{"compound": "reaction Al(CH2CHCH2)(N(CH3)2)2* → Al(N(CH3)2)2* + CH2CHCH2* on Al/Co-terminated CoAl(110)", "method": "rev-vdW-DF2", "remark": "this method missed its lab check; the program warned about an electronic state", "activation energy from the adsorbed reactant [eV]": 0.50}
{"compound": "O vacancy (V_O) in an MIM stack of amorphous HfO2 with Pt(111) electrodes", "system": "d = 2.1 Å from the electrode's outermost plane, interface 2, 2 Hf + 1 Pt coordination, 9.9×10¹³ cm^-2", "method": "GGA-PBEsol", "remark": "one site in one model; not checked against measurements", "E_form (E_F = electrode Fermi level, μ referenced to molecular O2) [eV]": 1.83, "scavenging energy for moving this site's O to an interstitial site inside the electrode (negative = favourable) [eV]": 2.97, "energy change on moving this site's O atom to the closer interface (negative if energetically favorable) [eV]": 0.28}
{"compound": "loss of Cl⁻ from MoCl3(NH2) on gas-phase electron attachment to leave neutral MoCl2(NH2)", "method": "r2SCAN-D4//ωB97X-D3(BJ)", "remark": "not checked against measurements", "thermodynamic threshold (T = 0 K) [eV]": 0.01}
{"compound": "[Mn(C2H3O2)(H2O)4]⁺ in aqueous solution", "system": "octahedral, sextet, ligand bound by 2 carboxyl O; ligand, in any protonation state: acetate", "method": "B3LYP-D4/C-PCM with 12 explicit outer waters", "remark": "a structure keeps a stray imaginary mode", "average Mn–O(carboxyl) bond length [Å]": 2.300, "average Mn–OH₂ bond length [Å]": 2.201, "number of hydrogen bonds accepted from the solute by outer-shell water molecules": 8, "H-bond count with outer waters (solute as acceptor)": 6}
{"compound": "NbC", "space_group": "Fm-3m", "system": "(211) surface, 15.6 Å slab, relaxed in the 1×1 cell, a cut that shares one atomic plane's atoms between the two sides, with C outermost on one side and Nb on the other, on the side cut with C outermost, for the C atom 0.45 Å below the outermost atom", "method": "r²SCAN", "remark": "may depend on the slab's thickness; r2SCAN probably overstates the clean faces' magnetism", "outward displacement from the ideal bulk position [Å]": 0.10, "lateral displacement relative to the bulk-terminated position [Å]": 0.28, "q_Bader [e]": -0.69, "nearest-neighbor C-C distance [Å]": 1.327}
{"compound": "the gas-phase reaction [Ag(iPr-fmd)]2 → 2 Ag(iPr-fmd)", "system": "iPr-fmd: N,N'-diisopropylformamidinato", "method": "r2SCAN-D4//PBE0-D3(BJ)", "remark": "not checked against measurements", "reaction enthalpy for dissociation at 298 K [kJ mol⁻¹]": 380.4}
{"compound": "gas-phase dissociative ionization e⁻ + CuH(dmap) → Cu(dmap) + H⁺ + 2 e⁻", "system": "dmap: 1-dimethylamino-2-propoxo", "method": "ωB97M-V//ωB97X-D3(BJ)", "remark": "not checked against measurements", "thermodynamic threshold (T = 0 K) [eV]": 15.76}
{"compound": "CsCl-type RhAl(110) / 4 atomic planes of bcc Ta(110) / CsCl-type RhAl(110) junction", "system": "bottom-up layer order, 4:6:4 surface meshes in the common cell, largest strain 2.7%, in-plane misorientation of close-packed rows 16° between layers 1 and 2 and 16° between layers 2 and 3", "method": "GGA-PBEsol", "remark": "the same calculation in r2SCAN missed its lab check; an idealized interface", "W_adh between Ta and the upper RhAl slab [J/m^2]": 4.11}
{"compound": "alpha-cristobalite SiO2 (101) surface, single silanol coverage 4.9 /nm²", "system": "reaction O-Sn(NMe2)3* → O-SnH(NMe2)2* + MeN=CH2 (β-hydride elimination; following O-H* + Sn(NMe2)4 → O-Sn(NMe2)3* + HNMe2; the grafted Sn is bonded to one O of the surface), lateral cell area of 1.63 nm²", "method": "HSE06-D3(BJ)//r2SCAN+rVV10", "remark": "not checked against measurements; other bonds change too", "reverse activation energy from the adsorbed products [eV]": 1.80}
{"compound": "the aqueous conversion of [TiO(C2H4O2)(H2O)4]²⁺ (distorted octahedral, singlet, ligand bound by 1 carboxyl O, protonated at carboxyl O) to [TiO(C2H4O2)(H2O)5]²⁺ (pentagonal bipyramidal, singlet, ligand bound by 1 carboxyl O, protonated at carboxyl O)", "system": "balanced by liquid water; ligand, in any protonation state: acetate", "method": "r2SCAN-D4/SMD//B3LYP-D4 with no outer waters", "remark": "not checked against measurements", "ΔG⦵ at 25 °C [kJ mol⁻¹]": 24.9}
{"compound": "a-Al2O3 (7.2 OH/nm²)", "system": "reaction Mo(cht)(CO)3 → Mo(cht)(CO)2* + CO (Mo(cht)(CO)3 = tricarbonyl(cycloheptatriene)molybdenum) at a full inhibitor layer of acetylacetone (enol) (bound by Hacac + OH* → C5H7O2* + H2O; 3.6 per nm²), slab cell with a surface area of 1.11 nm²", "method": "r2SCAN+rVV10", "remark": "a surface atom is drawn up, over an unknown barrier; an unconfirmed saddle; one patch of a glass that a learned potential made; the slab has a lower form", "q_Bader of the reacting O atom at the transition state [e]": -1.40, "q_Bader of the reacting Mo atom at the transition state [e]": 1.41, "q_Bader of the reacting C atom at the transition state [e]": 1.10}
{"compound": "Zn3/H-Si(111), with one H on every top Si atom", "system": "minimum-energy configuration found, non-reacted with the surface", "method": "rev-vdW-DF2", "remark": "the same calculation in r2SCAN+rVV10 missed its lab check", "energy released per atom when isolated adatoms aggregate into the cluster (positive if exothermic) [eV]": 0.09, "ΔE for detaching one adatom to infinite separation on the surface [eV]": 0.23, "E_f/atom, referenced to the bulk metal [eV]": 0.91, "E_b/n relative to isolated gas-phase atoms (positive = bound) [eV]": 0.20}